Relaxed structures from a DFT study of interstitial C near the interface of amorphous Al2O3 on amorphous InGaZn4O7

They can include metastable forms and reference structures, such as a clean host or a free molecule. Learned potentials proposed many of the starting structures, and made any amorphous part.

A periodic cell (Al52CGa11In11O155Zn44, charge +2), relaxed in r2SCAN:
274
Lattice="11 0 0 0 11 0 0 0 25.5228" pbc="T T T"
Al 3.643 1.356 0.077
Zn 0.366 0.944 0.179
Al 0.605 4.292 0.156
O 8.581 7.831 0.194
O 5.566 3.882 0.273
O 9.591 4.054 0.292
Ga 6.698 0.583 0.528
Zn 5.147 8.855 0.489
Zn 3.561 4.104 0.569
Zn 10.501 8.126 0.578
O 7.027 9.801 0.581
O 3.254 8.826 0.727
In 7.378 5.906 0.798
O 3.298 5.845 1.275
Zn 8.684 2.404 1.414
O 6.017 7.362 1.513
O 3.91 2.009 1.714
O 10.446 1.567 1.844
O 1.125 4.192 1.784
O 0.759 7.624 2.017
O 6.932 1.417 2.138
O 7.705 4.085 2.101
In 7.793 8.542 2.151
In 5.755 3.213 2.413
Zn 1.655 5.918 2.446
Zn 4.547 6.626 2.531
O 8.634 6.607 2.527
Zn 2.345 8.899 2.527
O 1.705 10.693 2.937
Zn 10.76 10.987 2.932
Zn 0.508 2.844 3.043
O 9.581 9.397 2.987
Ga 3.06 0.969 3.079
O 4.839 4.91 3.397
Zn 10.526 7.719 3.592
O 3.757 8.015 3.632
In 8.777 4.924 3.75
O 6.97 9.637 3.68
O 4.464 0.04 3.792
Zn 6.384 0.664 3.89
O 2.217 2.374 3.958
O 5.62 2.518 4.431
O 10.315 3.645 4.374
O 1.994 5.587 4.396
Zn 5.25 9.037 4.463
Ga 8.652 10.021 4.648
In 3.352 3.906 4.746
O 10.288 0.167 4.873
O 0.907 8.395 4.886
Zn 5.674 5.785 4.969
O 9.88 6.405 5.051
Zn 2.615 7.391 5.118
O 7.674 0.415 5.447
O 7.512 5.072 5.408
Zn 0.994 10.304 5.385
O 6.329 7.453 5.576
Zn 4.315 0.593 5.68
In 0.386 4.942 5.659
O 8.899 8.706 5.892
Ga 8.089 6.947 6.004
Zn 9.374 1.379 6.128
O 2.475 0.279 6.178
O 4.622 4.639 6.164
O 5.005 9.796 6.233
In 6.46 3.248 6.253
O 1.79 3.643 6.616
In 10.721 7.975 6.68
O 3.292 7.746 6.866
Zn 1.538 1.698 6.975
Zn 6.6 10.791 6.97
O 5.407 1.474 7.055
O 8.243 2.512 7.181
Zn 5.369 8.183 7.294
O 0.58 6.182 7.413
O 0.81 9.55 7.424
Zn 2.919 9.645 7.4
O 10.746 1.487 7.623
O 8.761 6.935 7.785
Zn 4.68 5.104 8.055
Zn 2.35 6.813 8.232
O 6.247 4.029 8.264
O 6.726 9.56 8.437
Ga 1.957 3.864 8.491
O 5.607 6.748 8.55
Zn 4.248 1.22 8.592
Zn 9.758 2.899 8.578
Zn 0.106 10.85 8.666
Zn 7.037 2.363 8.839
O 2.566 2.153 8.86
Zn 7.296 5.628 8.906
Zn 10.234 5.739 8.945
O 3.867 10.335 8.954
O 3.088 5.138 9.141
In 8.339 8.531 9.25
O 0.386 4.021 9.397
O 8.789 4.482 9.359
O 9.551 10.157 9.683
O 5.718 1.381 9.94
O 2.348 7.751 9.852
O 8.603 2.042 10.085
Zn 5.684 10.233 10.09
O 10.426 7.162 10.245
O 1.184 10.977 10.281
Zn 5.513 7.281 10.406
O 7.517 7.059 10.463
In 2.852 9.611 10.707
Ga 8.584 0.369 10.823
In 2.169 1.708 10.963
Ga 1.07 7.268 11.05
Ga 8.436 3.68 11.118
Zn 3.458 5.102 11.216
O 6.611 3.894 11.336
O 4.766 8.839 11.264
O 7.232 10.276 11.29
Ga 5.424 2.463 11.387
Zn 0.416 4.39 11.366
Zn 10.805 9.997 11.434
O 3.723 3.183 11.529
Zn 8.988 6.924 11.75
O 3.5 0.322 11.812
O 9.622 4.938 11.838
O 4.93 6.122 11.934
O 1.696 5.765 12.029
O 0.731 2.652 12.145
O 1.194 8.806 12.054
O 9.762 0.402 12.22
Zn 6.466 5.297 12.748
O 9.399 8.621 12.657
O 8.457 2.635 12.87
Zn 4.729 7.815 12.978
Zn 7.745 9.557 13.011
O 5.65 1.598 13.115
Ga 10.19 1.979 13.13
Al 4.13 0.513 13.417
O 7.995 6.197 13.605
Zn 0.009 8.552 13.69
Zn 9.66 5.254 13.787
O 3.001 7.498 13.855
Zn 4.308 3.253 13.992
Al 1.995 6.043 13.983
Ga 7.112 2.412 14.091
Zn 1.589 2.654 14.114
O 6.319 8.272 14.118
O 2.721 4.407 14.202
O 0.216 6.631 14.215
O 3.215 1.643 14.308
O 6.18 4.055 14.308
O 4.218 9.953 14.321
O 0.224 1.222 14.402
O 10.514 3.689 14.365
O 7.194 10.586 14.595
O 1.234 9.579 14.844
Al 2.856 8.881 14.916
Al 7.565 7.275 14.956
Al 5.771 9.712 15.241
Al 0.367 10.966 15.534
O 7.782 1.857 15.744
O 9.023 7.799 15.828
Al 8.122 0.151 15.944
O 9.709 10.396 15.938
Al 5.887 4.728 16.028
O 4.362 5.672 15.99
O 1.826 5.97 15.982
Al 0.183 6.656 16.033
O 4.585 3.226 16.121
Al 10.736 3.734 16.08
Al 2.965 4.404 16.102
O 1.479 3.232 16.231
O 6.874 6.316 16.259
O 5.302 0.119 16.542
O 10.07 5.38 16.553
O 3.194 8.347 16.559
O 6.326 8.859 16.711
Al 9.727 8.932 16.936
Al 4.824 1.755 17.049
O 7.364 4.103 16.974
O 0.894 0.483 17.054
O 0.313 8.133 17.05
O 9.837 2.821 17.221
Al 3.505 6.461 17.367
Al 1.599 1.956 17.472
Al 7.949 2.494 17.504
Al 8.468 5.393 17.453
O 7.716 10.989 17.701
Al 6.39 7.438 17.803
Al 1.912 8.573 17.768
O 3.274 1.526 17.915
O 3.082 4.677 17.906
Al 6.061 10.207 17.959
O 6.132 2.294 18.188
O 4.995 6.545 18.443
O 7.764 6.611 18.575
O 2.408 7.135 18.604
O 9.461 9.396 18.641
O 2.219 9.958 18.76
O 1.071 2.888 18.883
O 9.135 4.562 19.047
O 8.795 1.862 19.093
Al 10.173 3.072 19.056
O 5.955 8.796 19.117
Al 8.906 0.095 19.186
Al 3.323 0.27 19.152
O 5.075 0.101 19.294
Al 2.432 4.086 19.388
Al 5.686 3.105 19.663
O 6.395 4.689 20.021
Al 9.996 8.468 20.024
O 1.155 5.218 20.085
Al 8.161 5.626 20.084
Al 5.16 5.944 20.091
O 0.716 8.324 20.095
O 3.88 3.115 20.161
O 10.718 0.162 20.257
Al 2.01 6.897 20.303
Al 1.224 10.037 20.34
O 9.37 6.949 20.473
O 7.736 10.798 20.536
Al 4.977 8.655 20.598
O 2.517 0.278 20.721
O 3.545 5.618 20.68
Al 6.082 0.333 20.798
O 10.552 3.025 20.915
O 3.236 8.323 20.996
O 5.918 2.068 21.104
O 5.706 7.163 21.298
Al 0.515 4.383 21.469
Al 10.724 1.401 21.557
O 9.489 9.185 21.608
O 5.274 10.013 21.674
Al 4.352 2.612 21.851
O 8.116 5.644 21.942
Al 8.936 7.362 22.145
O 1.757 6.576 22.199
Al 8.387 10.513 22.201
O 2.087 3.86 22.279
O 1.107 9.756 22.314
Al 3.259 5.338 22.445
Al 2.441 0.148 22.473
O 9.237 1.153 22.48
O 1.134 1.38 22.716
Al 2.688 8.176 22.713
O 3.936 1.157 22.771
O 4.682 4.109 22.838
O 10.558 4.93 22.857
O 6.847 0.355 23.02
O 7.572 7.964 23.034
Al 8.782 4.705 23.191
Al 5.893 7.268 23.155
O 10.326 7.538 23.29
Al 10.61 9.318 23.34
O 4.018 6.832 23.356
Al 5.11 10.567 23.417
O 7.539 3.44 23.503
O 3.274 9.814 23.519
Al 7.939 1.688 23.565
Al 1.751 2.783 23.67
Al 0.628 6.376 23.651
O 8.971 9.975 23.86
Al 5.958 4.237 24.099
O 5.728 8.892 24.137
O 6.445 5.917 24.299
O 1.73 7.888 24.293
O 1.736 5.186 24.556
Al 7.708 8.934 24.562
O 0.459 2.747 24.85
O 3.139 2.796 24.757
O 5.081 0.445 25.116
C 9.482 5.129 25.15
Al 2.131 9.583 25.059
O 0.271 9.757 25.079
Zn 3.086 6.818 25.213
O 8.089 1.493 25.28
O 10.542 5.9 25.354
O 2.235 0.33 25.501

A periodic cell (Al52CGa11In11O155Zn44), relaxed in r2SCAN:
274
Lattice="11 0 0 0 11 0 0 0 25.5228" pbc="T T T"
Zn 0.346 0.946 0.053
Al 3.667 1.38 0.13
Al 0.461 4.268 0.094
O 5.492 3.832 0.234
O 8.591 7.931 0.226
O 2.313 0.316 0.292
Ga 6.696 0.611 0.529
Zn 3.429 4.137 0.49
Zn 5.172 8.818 0.512
O 9.684 3.991 0.557
In 7.436 5.884 0.624
O 6.979 9.819 0.605
O 3.272 8.815 0.71
Zn 10.298 7.387 0.958
O 3.363 5.895 1.232
Zn 8.712 2.491 1.355
O 6.137 7.324 1.54
O 1.317 4.129 1.623
O 10.502 1.566 1.814
O 3.962 2.023 1.759
O 6.954 1.446 2.137
O 0.858 7.545 2.108
In 7.849 8.568 2.147
O 7.639 4.13 2.258
In 5.743 3.244 2.38
Zn 1.757 5.832 2.433
Zn 4.62 6.614 2.49
Zn 2.382 8.866 2.495
O 9.049 6.764 2.602
Zn 10.743 0.032 2.906
Zn 0.57 2.873 2.93
Ga 3.073 0.942 3.044
O 9.607 9.451 3.059
O 1.717 10.624 3.114
O 4.833 4.92 3.415
O 3.808 7.993 3.625
In 8.847 4.975 3.708
Zn 10.569 7.746 3.662
O 7.003 9.614 3.706
O 4.486 0.014 3.777
Zn 6.405 0.658 3.848
O 2.228 2.341 3.951
O 10.423 3.726 4.282
O 2.05 5.55 4.406
Zn 5.264 9.048 4.447
O 5.531 2.502 4.458
In 3.417 3.85 4.723
Ga 8.693 10.02 4.684
O 10.343 0.179 4.918
O 0.966 8.386 4.934
Zn 5.71 5.791 4.951
Zn 2.675 7.349 5.102
O 9.906 6.408 5.2
Zn 1.146 10.34 5.163
O 7.686 0.424 5.437
O 7.548 5.07 5.381
O 6.378 7.442 5.609
Zn 4.355 0.627 5.655
In 0.436 4.946 5.664
Ga 8.141 6.931 6.035
O 8.925 8.733 5.981
Zn 9.4 1.362 6.142
O 2.514 0.278 6.194
In 6.484 3.263 6.221
O 4.643 4.649 6.164
O 5.012 9.8 6.229
O 1.793 3.615 6.639
In 10.789 8.009 6.691
O 3.328 7.721 6.867
Zn 1.52 1.674 6.951
Zn 6.613 10.778 6.95
O 5.447 1.475 7.083
O 8.269 2.522 7.165
Zn 5.381 8.167 7.275
O 0.619 6.186 7.45
Zn 2.935 9.634 7.382
O 0.895 9.486 7.559
O 10.756 1.477 7.666
O 8.733 6.902 7.841
Zn 4.696 5.105 8.044
Zn 2.374 6.823 8.25
O 6.274 4.035 8.253
O 6.731 9.575 8.446
Ga 1.966 3.848 8.499
Zn 4.245 1.204 8.578
Zn 9.758 2.902 8.581
O 5.607 6.752 8.569
Zn 0.127 10.832 8.677
Zn 7.02 2.342 8.8
O 2.579 2.142 8.891
Zn 7.31 5.635 8.898
Zn 10.251 5.744 8.934
O 3.878 10.321 8.962
O 3.109 5.115 9.149
In 8.338 8.526 9.231
O 0.398 4.011 9.414
O 8.805 4.484 9.372
O 9.549 10.149 9.695
O 5.709 1.386 9.943
O 2.416 7.702 9.909
O 8.581 2.038 10.075
Zn 5.686 10.236 10.088
O 10.448 7.144 10.268
O 1.188 10.977 10.309
Zn 5.512 7.291 10.414
O 7.518 7.077 10.484
In 2.855 9.608 10.705
Ga 8.58 0.37 10.822
In 2.174 1.71 10.978
Ga 8.43 3.678 11.107
Ga 1.089 7.257 11.067
Zn 3.46 5.106 11.205
O 6.607 3.897 11.344
O 4.773 8.849 11.285
O 7.215 10.307 11.312
Ga 5.427 2.461 11.39
Zn 0.407 4.389 11.369
Zn 10.798 9.991 11.432
O 3.732 3.188 11.57
Zn 8.998 6.929 11.749
O 3.502 0.318 11.824
O 9.613 4.931 11.85
O 4.925 6.125 11.943
O 1.695 5.749 12.046
O 1.191 8.804 12.058
O 9.767 0.412 12.21
O 0.734 2.655 12.161
Zn 6.465 5.303 12.747
O 9.391 8.632 12.66
O 8.451 2.632 12.868
Zn 4.718 7.815 12.987
Zn 7.726 9.552 13.012
O 5.649 1.597 13.124
Ga 10.185 1.982 13.134
Al 4.132 0.506 13.427
O 7.985 6.203 13.613
Zn 0.004 8.562 13.69
Zn 9.641 5.248 13.793
O 2.985 7.493 13.857
Zn 4.298 3.256 13.974
Al 1.977 6.034 13.988
Ga 7.108 2.419 14.093
Zn 1.586 2.639 14.126
O 6.314 8.278 14.123
O 2.712 4.397 14.199
O 0.19 6.638 14.197
O 3.215 1.634 14.318
O 6.175 4.061 14.306
O 4.213 9.947 14.338
O 0.212 1.214 14.406
O 10.497 3.688 14.377
O 7.185 10.59 14.599
O 1.233 9.586 14.846
Al 2.848 8.872 14.927
Al 7.551 7.273 14.968
Al 5.77 9.714 15.26
Al 0.354 10.962 15.544
O 7.784 1.861 15.74
O 9.024 7.782 15.827
Al 8.116 0.154 15.947
O 9.696 10.383 15.933
Al 5.876 4.736 16.028
O 4.338 5.671 15.98
O 1.782 5.95 15.951
Al 0.149 6.663 16.016
O 4.584 3.229 16.111
Al 10.734 3.741 16.09
Al 2.949 4.405 16.095
O 1.472 3.221 16.224
O 6.824 6.331 16.252
O 5.301 0.117 16.55
O 10.062 5.38 16.567
O 3.177 8.32 16.562
O 6.352 8.868 16.722
Al 9.709 8.924 16.944
Al 4.822 1.76 17.043
O 7.368 4.113 16.966
O 0.301 8.135 17.031
O 0.862 0.497 17.062
O 9.826 2.834 17.227
Al 3.513 6.452 17.38
Al 1.594 1.957 17.481
Al 7.94 2.495 17.507
Al 8.482 5.372 17.502
O 7.713 0.011 17.699
Al 6.381 7.434 17.815
Al 1.89 8.544 17.784
O 3.271 1.516 17.89
O 3.063 4.676 17.89
Al 6.067 10.218 17.985
O 6.128 2.312 18.172
O 4.993 6.52 18.447
O 7.753 6.599 18.577
O 2.405 7.111 18.601
O 9.424 9.39 18.637
O 2.236 9.951 18.721
O 1.068 2.902 18.873
Al 3.337 0.263 19.131
O 8.781 1.871 19.092
Al 10.168 3.072 19.068
O 9.126 4.565 19.075
O 5.912 8.79 19.106
Al 8.904 0.102 19.199
O 5.087 0.12 19.307
Al 2.426 4.111 19.394
Al 5.682 3.113 19.655
O 6.383 4.699 20.03
O 0.681 8.322 19.99
Al 9.959 8.48 20.043
O 3.878 3.138 20.117
O 1.126 5.23 20.053
Al 8.138 5.615 20.137
Al 5.129 5.939 20.115
O 10.702 0.17 20.222
Al 1.984 6.9 20.307
Al 1.223 10.023 20.302
O 9.295 6.98 20.493
O 7.71 10.792 20.52
Al 4.935 8.657 20.596
O 2.495 0.299 20.662
O 3.504 5.625 20.685
Al 6.071 0.349 20.869
O 10.552 3.021 20.899
O 3.194 8.335 20.966
O 5.899 2.097 21.091
O 5.682 7.173 21.286
Al 0.505 4.396 21.447
Al 10.707 1.398 21.545
O 9.498 9.226 21.605
O 5.224 10.004 21.675
Al 4.318 2.65 21.826
O 8.157 5.588 21.994
O 2.078 3.847 22.221
O 1.692 6.608 22.186
Al 8.909 7.317 22.194
O 1.157 9.688 22.2
Al 8.377 10.517 22.19
Al 2.439 0.148 22.413
O 9.207 1.168 22.448
Al 3.187 5.378 22.482
O 3.925 1.168 22.699
O 1.135 1.356 22.665
Al 2.569 8.238 22.695
O 4.613 4.132 22.818
O 10.582 4.956 22.806
O 6.806 0.37 22.938
Al 5.825 7.3 23.15
O 7.54 7.956 23.052
Al 8.838 4.624 23.272
O 3.936 6.916 23.316
O 10.302 7.576 23.279
Al 10.611 9.351 23.348
O 7.45 3.414 23.449
Al 5.073 10.582 23.426
Al 7.892 1.695 23.537
O 3.234 9.888 23.54
Al 1.742 2.778 23.62
Al 0.546 6.364 23.682
O 8.928 10.001 23.843
Al 5.903 4.238 24.073
O 5.701 8.925 24.14
O 6.269 5.937 24.225
O 1.658 7.958 24.31
O 1.754 5.185 24.509
Al 7.708 8.954 24.571
O 0.418 2.736 24.733
O 3.104 2.738 24.726
O 0.38 10.109 24.804
O 5.095 0.503 25.083
Al 2.122 9.665 25.081
O 8.076 1.491 25.249
C 9.224 5.005 25.223
Zn 3.03 6.872 25.186
O 10.484 5.86 25.271

A periodic cell (Al52CGa11In11O155Zn44, charge +1, net moment 1 μB), relaxed in r2SCAN:
274
Lattice="11 0 0 0 11 0 0 0 25.5228" pbc="T T T"
Zn 0.356 0.928 0.08
Al 3.689 1.383 0.138
Al 0.521 4.271 0.099
O 5.606 3.948 0.246
O 8.494 7.798 0.197
O 2.332 0.327 0.274
O 9.621 3.923 0.338
Ga 6.715 0.586 0.538
Zn 3.545 4.145 0.513
Zn 5.161 8.808 0.517
In 7.33 5.825 0.634
O 6.998 9.795 0.608
O 3.263 8.801 0.72
Zn 10.251 7.415 0.97
O 3.334 5.867 1.255
Zn 8.712 2.441 1.371
O 6.09 7.296 1.549
O 1.157 4.183 1.708
O 10.479 1.569 1.819
O 3.985 2.065 1.753
O 6.976 1.454 2.135
O 0.825 7.566 2.09
O 7.683 4.177 2.174
In 7.813 8.528 2.155
In 5.777 3.247 2.422
Zn 1.716 5.854 2.458
Zn 4.57 6.617 2.529
Zn 2.358 8.886 2.509
O 9.015 6.732 2.567
Zn 10.745 0.014 2.903
Ga 3.073 0.964 3.05
Zn 0.53 2.858 2.987
O 9.586 9.434 3.022
O 1.712 10.65 3.101
O 4.834 4.914 3.422
O 3.782 8.011 3.633
In 8.843 4.979 3.735
Zn 10.55 7.75 3.67
O 6.985 9.616 3.69
O 4.488 0.04 3.768
Zn 6.412 0.663 3.864
O 2.229 2.366 3.938
O 10.373 3.688 4.341
O 5.608 2.509 4.446
O 2.027 5.566 4.419
Zn 5.257 9.047 4.456
In 3.382 3.877 4.749
Ga 8.683 10.022 4.662
O 10.325 0.177 4.891
O 0.944 8.389 4.928
Zn 5.692 5.793 4.975
Zn 2.651 7.369 5.119
O 9.895 6.401 5.174
Zn 1.107 10.337 5.223
O 7.687 0.417 5.436
O 7.533 5.077 5.378
O 6.363 7.45 5.603
Zn 4.349 0.618 5.658
In 0.415 4.944 5.684
O 8.924 8.723 5.936
Ga 8.125 6.945 6.037
Zn 9.402 1.371 6.131
O 2.511 0.291 6.181
In 6.49 3.259 6.237
O 4.641 4.637 6.171
O 5.011 9.805 6.226
O 1.802 3.626 6.633
In 10.767 8.008 6.706
O 3.322 7.736 6.872
Zn 1.535 1.68 6.974
Zn 6.614 10.787 6.956
O 5.437 1.478 7.068
O 8.267 2.514 7.17
Zn 5.381 8.182 7.29
O 0.611 6.194 7.447
Zn 2.93 9.646 7.386
O 0.872 9.537 7.489
O 10.758 1.487 7.649
O 8.748 6.93 7.831
Zn 4.7 5.101 8.056
Zn 2.377 6.82 8.247
O 6.278 4.037 8.257
O 6.728 9.568 8.437
Ga 1.971 3.855 8.501
Zn 4.253 1.21 8.58
Zn 9.764 2.905 8.58
O 5.611 6.752 8.563
Zn 0.124 10.844 8.673
Zn 7.034 2.352 8.817
O 2.58 2.146 8.881
Zn 7.313 5.639 8.909
Zn 10.25 5.748 8.947
O 3.877 10.328 8.957
O 3.11 5.124 9.15
In 8.333 8.537 9.259
O 0.4 4.017 9.409
O 8.806 4.486 9.367
O 9.557 10.157 9.687
O 5.719 1.383 9.941
O 2.389 7.724 9.889
O 8.595 2.042 10.078
Zn 5.684 10.236 10.087
O 10.441 7.156 10.266
O 1.189 10.979 10.3
Zn 5.511 7.286 10.413
O 7.517 7.066 10.483
In 2.856 9.611 10.706
Ga 8.587 0.372 10.82
In 2.175 1.71 10.975
Ga 8.435 3.679 11.112
Ga 1.084 7.264 11.065
Zn 3.46 5.105 11.213
O 6.611 3.897 11.335
O 4.772 8.846 11.277
O 7.235 10.276 11.285
Ga 5.43 2.461 11.387
Zn 0.414 4.388 11.37
Zn 10.804 9.996 11.437
O 3.732 3.186 11.559
O 3.507 0.32 11.817
O 9.62 4.932 11.846
Zn 8.997 6.926 11.755
O 4.927 6.125 11.941
O 1.698 5.755 12.04
O 1.196 8.808 12.06
O 9.763 0.407 12.217
O 0.734 2.652 12.157
Zn 6.467 5.3 12.744
O 9.396 8.628 12.662
O 8.452 2.631 12.865
Zn 4.723 7.816 12.984
Zn 7.736 9.556 13.01
O 5.652 1.593 13.116
Ga 10.185 1.981 13.135
Al 4.134 0.507 13.421
O 7.99 6.199 13.607
Zn 0.007 8.556 13.692
Zn 9.649 5.246 13.791
O 2.991 7.493 13.856
Zn 4.299 3.256 13.971
Al 1.984 6.036 13.987
Ga 7.108 2.416 14.089
Zn 1.587 2.638 14.123
O 6.317 8.276 14.119
O 2.709 4.396 14.199
O 0.2 6.631 14.203
O 3.218 1.636 14.312
O 6.174 4.057 14.302
O 4.215 9.947 14.33
O 0.216 1.213 14.405
O 10.495 3.68 14.374
O 7.187 10.591 14.592
O 1.233 9.581 14.848
Al 2.851 8.873 14.922
Al 7.557 7.272 14.96
Al 5.772 9.712 15.249
Al 0.356 10.96 15.542
O 7.782 1.86 15.738
O 9.025 7.782 15.826
Al 8.117 0.154 15.943
O 9.697 10.384 15.931
Al 5.877 4.731 16.023
O 4.344 5.667 15.976
O 1.799 5.958 15.963
Al 0.159 6.657 16.021
O 4.581 3.226 16.109
Al 10.727 3.73 16.087
Al 2.953 4.398 16.094
O 1.469 3.221 16.226
O 6.841 6.323 16.25
O 5.298 0.115 16.545
O 10.063 5.375 16.559
O 3.183 8.324 16.56
O 6.351 8.868 16.714
Al 9.713 8.924 16.938
Al 4.819 1.758 17.038
O 7.362 4.106 16.968
O 0.302 8.131 17.037
O 0.867 0.487 17.063
O 9.824 2.824 17.23
Al 3.501 6.454 17.362
Al 1.589 1.953 17.478
Al 7.938 2.49 17.506
Al 8.471 5.379 17.476
O 7.712 0.014 17.699
Al 6.378 7.436 17.802
Al 1.895 8.547 17.776
O 3.269 1.52 17.893
O 3.065 4.673 17.891
Al 6.065 10.216 17.972
O 6.124 2.304 18.174
O 4.987 6.528 18.433
O 7.751 6.606 18.57
O 2.401 7.11 18.598
O 9.432 9.397 18.634
O 2.24 9.948 18.728
O 1.061 2.894 18.877
Al 3.337 0.264 19.128
O 8.78 1.87 19.104
Al 10.163 3.075 19.069
O 9.126 4.568 19.064
O 5.915 8.793 19.103
Al 8.9 0.101 19.195
O 5.086 0.114 19.305
Al 2.416 4.1 19.383
Al 5.679 3.112 19.65
O 6.379 4.7 20.023
O 0.693 8.319 20.008
Al 9.974 8.484 20.029
O 3.872 3.135 20.126
O 1.13 5.216 20.078
Al 8.142 5.633 20.105
Al 5.129 5.944 20.092
O 10.714 0.16 20.233
Al 1.985 6.896 20.301
Al 1.233 10.02 20.306
O 9.32 6.98 20.477
O 7.72 10.782 20.531
Al 4.933 8.665 20.586
O 2.508 0.293 20.672
O 3.51 5.63 20.68
Al 6.077 0.341 20.848
O 10.551 3.019 20.916
O 3.196 8.334 20.975
O 5.899 2.087 21.091
O 5.671 7.175 21.275
Al 10.715 1.389 21.548
Al 0.509 4.384 21.476
O 9.51 9.21 21.611
O 5.224 10.011 21.679
Al 4.323 2.641 21.819
O 8.132 5.629 21.961
O 1.697 6.599 22.195
Al 8.914 7.361 22.164
O 1.162 9.685 22.219
Al 8.377 10.492 22.203
O 2.085 3.859 22.27
Al 2.444 0.14 22.419
O 9.223 1.14 22.464
Al 3.211 5.382 22.46
O 3.906 1.188 22.731
O 1.141 1.352 22.68
Al 2.575 8.239 22.696
O 4.638 4.131 22.806
O 10.559 4.935 22.844
O 6.816 0.36 22.96
O 7.527 7.999 22.997
Al 5.83 7.307 23.124
Al 8.8 4.661 23.206
O 3.95 6.895 23.332
O 10.289 7.562 23.299
O 7.493 3.419 23.446
Al 10.622 9.344 23.365
Al 5.085 10.577 23.432
Al 7.912 1.68 23.539
O 3.247 9.882 23.547
Al 1.8 2.742 23.638
Al 0.562 6.38 23.678
O 8.935 9.97 23.866
Al 5.932 4.248 24.034
O 6.344 5.941 24.191
O 5.704 8.91 24.152
O 1.658 7.959 24.305
O 1.725 5.221 24.557
Al 7.69 8.925 24.562
O 0.505 2.72 24.79
O 3.173 2.78 24.752
O 0.382 10.094 24.835
O 5.111 0.496 25.098
Al 2.131 9.663 25.086
C 9.272 5.027 25.213
Zn 3.01 6.864 25.208
O 8.078 1.484 25.25
O 10.454 5.835 25.308
